{"formula": "monoclinic NbW2Mo", "sg": "#12", "case": "C2/m atomic arrangement with 44% mixed pairs", "xc": "GGA-PBEsol", "volume per atom [Å^3/atom]": 16.0}